## bare C54-phase TiSi2(001), C atom (in C4F5; bonded to 2 F and 2 C; one of 2 alike) of reacted octafluorocyclobutane (split into F (on Ti), C4F5 (on Ti) and 2 × F (on Si and Ti)), coverage 0.64 per nm²
r2SCAN on r2SCAN+rVV10 geometries results
remark: the thin slab distorts; the surface is metastable, as it has a lower form; other products may be lower
Bader charge of C (ground state): 1.23 e
Bader charge of C (with the core hole, counting its charge): 0.27 e
adsorbate's gain of Bader electrons with the core hole (which overstates the charge transfer): 0.47
range of the initial-state C 1s shifts over the like atoms (highest less lowest): 0.09 eV

## Mo(110) surface with a 1/2 ML (2×1) oxygen overlayer in threefold sites, C atom (bonded to 3 H and In; C-In 2.22 Å) of intact adsorbed InMe3, coverage 0.89 per nm²
r2SCAN on r2SCAN+rVV10 geometries results
remark: at best metastable, as a reacted form is lower
Bader charge of C (ground state): -0.34 e
Bader charge of C (with the core hole, counting its charge): -1.21 e
adsorbate's gain of Bader electrons with the core hole (which overstates the charge transfer): 0.32

## Ru(0001)-(2×2) with 0.25 ML of O in hcp sites, C atom (bonded to H, 2 C and Ru; one of 9 alike) of intact adsorbed RuCp2, coverage 0.99 per nm²
r2SCAN on r2SCAN+rVV10 geometries results
remark: the hole is probably overscreened in this small cell; a charge-transfer final state, so the main line may lie higher
Bader charge of C (with the core hole, counting its charge): -1.22 e
adsorbate's gain of Bader electrons with the core hole (which overstates the charge transfer): 0.48

## clean (0001) face of Al2O3 in the alpha phase, C atom (bonded to 2 H, C and Al, and to Al of the surface) of intact adsorbed AlEt3, coverage 0.73 per nm²
r2SCAN on r2SCAN+rVV10 geometries results
remark: at best metastable, as a reacted form is lower
Bader charge of C (ground state): -0.80 e
Bader charge of C (with the core hole, counting its charge): -1.41 e
adsorbate's gain of Bader electrons with the core hole (which overstates the charge transfer): 0.14

## α-cristobalite SiO2(101) with 4.9 single silanols per nm², C atom (in a molecule with no bond to the surface; bonded to H and 2 C) of intact adsorbed acetylacetone (enol), coverage 0.61 per nm²
r2SCAN on r2SCAN+rVV10 geometries results
Bader charge of C (ground state): 0.13 e
Bader charge of C (with the core hole, counting its charge): -1.27 e
adsorbate's gain of Bader electrons with the core hole (which overstates the charge transfer): 0.08

## pristine RuAl (110) facet, C atom (bonded to 2 O, and to Ru of the surface) of intact adsorbed CO2, coverage 1.00 per nm²
r2SCAN on r2SCAN+rVV10 geometries results
Bader charge of C (ground state): 1.58 e
Bader charge of C (with the core hole, counting its charge): 0.49 e
adsorbate's gain of Bader electrons with the core hole (which overstates the charge transfer): 0.92

## H/Si0.5Ge0.5(100)-(2×1) with two H per dimer, one on each atom, C atom (in C6H18N3Sn; bonded to 3 H and N; one of 6 alike) of reacted Sn(NMe2)4 (split into C6H18N3Sn (on Ge) and C2H6N (on Si)), coverage 0.82 per nm²
r2SCAN on r2SCAN+rVV10 geometries results
remark: one random arrangement of the alloy; other products may be lower
Bader charge of C (ground state): 0.36 e
Bader charge of C (with the core hole, counting its charge): -0.78 e
adsorbate's gain of Bader electrons with the core hole (which overstates the charge transfer): 0.21
range of the initial-state C 1s shifts over the like atoms (highest less lowest): 0.23 eV

## non-crystalline Si3N4 functionalized with NH2 at 4.3 groups/nm² and NH at 4.3 groups/nm², C atom (in CH3O3S; bonded to 3 H and S) of reacted MeSO3H (split into CH3O3S (on Si) and H (on N)), coverage 0.86 per nm²
r2SCAN on r2SCAN+rVV10 geometries results
remark: one small patch, and a learned potential made the glass; the surface is metastable, as it has a lower form; other products may be lower
Bader charge of C (ground state): -0.17 e
Bader charge of C (with the core hole, counting its charge): -1.19 e
adsorbate's gain of Bader electrons with the core hole (which overstates the charge transfer): 0.08

## pristine NiAl (110) facet, C atom (bonded to 3 H and N) of intact adsorbed HNEtMe, coverage 1.08 per nm²
r2SCAN on r2SCAN+rVV10 geometries results
remark: the hole is probably overscreened in this small cell
Bader charge of C (with the core hole, counting its charge): -0.82 e
adsorbate's gain of Bader electrons with the core hole (which overstates the charge transfer): 0.33

## hydroxylated m-HfO2(-111) with terminal and bridging OH coverages of 2.3 and 2.3 nm⁻², C atom (bonded to 3 H and C) of intact adsorbed butanal, coverage 0.76 per nm²
r2SCAN on r2SCAN+rVV10 geometries results
remark: a bond of the surface opens
Bader charge of C (ground state): 0.02 e
Bader charge of C (with the core hole, counting its charge): -1.12 e
adsorbate's gain of Bader electrons with the core hole (which overstates the charge transfer): 0.12

## 4H-carborundum, As dopant on a Si site complexed with the N interstitial (As_Si–N_i), 4H polytype, charge 0, on the Si site with 4 C at 1.89 to 1.90 Å
DFT (r2SCAN) results
Bader charge of C (mean over 2 atoms 3.8 Å from the defect's centre): -2.74 e
Bader charge of Si (one atom 4.1 Å from the defect's centre): 2.75 e

## adsorbate-free Ir (111) facet, C atom (bonded to 2 H and 2 C; one of 2 alike) of intact adsorbed (1,3-cyclohexadiene)(methylcyclopentadienyl)iridium, coverage 0.98 per nm²
r2SCAN on r2SCAN+rVV10 geometries results
remark: partly dissociated, with a bond stretched by over 18%; the hole is probably overscreened in this small cell; a charge-transfer final state, so the main line may lie higher
Bader charge of C (with the core hole, counting its charge): -1.04 e
adsorbate's gain of Bader electrons with the core hole (which overstates the charge transfer): 0.81

## Si(100)-(2×1) with the dangling bond of every dimer atom saturated by one F, C atom (in C5H5N; bonded to H, C and N) of reacted pyridine (inserted into a surface Si-Si bond), coverage 0.85 per nm²
r2SCAN on r2SCAN+rVV10 geometries results
remark: other products may be lower
Bader charge of C (ground state): 0.28 e
Bader charge of C (with the core hole, counting its charge): -0.83 e
adsorbate's gain of Bader electrons with the core hole (which overstates the charge transfer): 0.29

## germanium (Fd-3m, No. 227), C solute atom at an Ge lattice site, coherent TB on (111),, charge 0
r2SCAN (VASP) results
Bader charge of C (on the site nearest the fault plane): -1.1 e
shortest C-Ge distance (on the site nearest the fault plane): 2.108 Å
displacement of C off its site (on the site nearest the fault plane): 0.01 Å
Bader charge of C (far from the fault): -1.1 e
shortest C-Ge distance (far from the fault): 2.110 Å
displacement of C off its site (far from the fault): 0.00 Å

## adsorbate-free Co (0001) facet, C atom (in C6H15NSi; bonded to H, N and 2 C; one of 2 alike) of reacted SiH3(NiPr2) (split into C6H15NSi (on Co) and 2 × H (on Co)), coverage 1.19 per nm²
r2SCAN on r2SCAN+rVV10 geometries results
remark: other products may be lower; the hole is probably overscreened in this small cell
Bader charge of C (with the core hole, counting its charge): -0.73 e
adsorbate's gain of Bader electrons with the core hole (which overstates the charge transfer): 0.57

## bare W(110), C atom (bonded to 3 H and N; one of 6 alike) of intact adsorbed HfCp(NMe2)3, coverage 0.88 per nm²
r2SCAN on r2SCAN+rVV10 geometries results
Bader charge of C (ground state): 0.30 e
Bader charge of C (with the core hole, counting its charge): -0.80 e
adsorbate's gain of Bader electrons with the core hole (which overstates the charge transfer): 0.60
range of the initial-state C 1s shifts over the like atoms (highest less lowest): 0.45 eV

## clean CoSi2(111) surface with Si–Co–Si trilayer termination, C atom (in C4F5; bonded to 2 F and C, and to Si of the surface; one of 2 alike) of reacted hexafluorobutadiene (split into C4F5 (on Co and Si) and F (on Si)), coverage 0.91 per nm²
r2SCAN on r2SCAN+rVV10 geometries results
remark: other products may be lower
Bader charge of C (ground state): 0.63 e
Bader charge of C (with the core hole, counting its charge): -0.04 e
adsorbate's gain of Bader electrons with the core hole (which overstates the charge transfer): 0.64
range of the initial-state C 1s shifts over the like atoms (highest less lowest): 0.09 eV

## gaseous diethyl ether (Et2O), C atom (bonded to 3 H and C; one of 2 alike), isolated molecule
r2SCAN on r2SCAN+rVV10 geometries results
Bader charge of C (ground state): 0.04 e
Bader charge of C (with the core hole, counting its charge): -1.14 e

## bare a-InGaZnO4, C atom (in C6H15O3Si; bonded to 3 H and C; one of 3 alike) of reacted Si(OEt)4 (split into C6H15O3Si (on O and Zn) and C2H5O (on Zn)), coverage 0.86 per nm²
r2SCAN on r2SCAN+rVV10 geometries results
remark: one small patch, and a learned potential made the glass; other products may be lower
Bader charge of C (ground state): 0.02 e
Bader charge of C (with the core hole, counting its charge): -1.11 e
adsorbate's gain of Bader electrons with the core hole (which overstates the charge transfer): 0.11
range of the initial-state C 1s shifts over the like atoms (highest less lowest): 0.27 eV

## aluminium arsenide (F-43m, No. 216), carbon replacing arsenic at the intrinsic stacking fault on the (111) plane, charge -1
DFT (r2SCAN) results
Bader charge of C (on the site nearest the fault plane): -2.93 e
distance from C to its nearest atom (on the site nearest the fault plane): 2.019 Å
Bader charge of C (far from the fault): -2.92 e
distance from C to its nearest atom (far from the fault): 2.019 Å

## bare GaN(10-10), C atom (in C6H18HfN3; bonded to 3 H and N; one of 6 alike) of the adsorbed product of the step Hf(NMe2)4 → Hf(NMe2)3* + NMe2*, coverage 1.01 per nm²
r2SCAN on r2SCAN+rVV10 geometries results
remark: the product may have lower forms
Bader charge of C (ground state): 0.39 e
Bader charge of C (with the core hole, counting its charge): -0.75 e
adsorbate's gain of Bader electrons with the core hole (which overstates the charge transfer): 0.27
range of the initial-state C 1s shifts over the like atoms (highest less lowest): 0.28 eV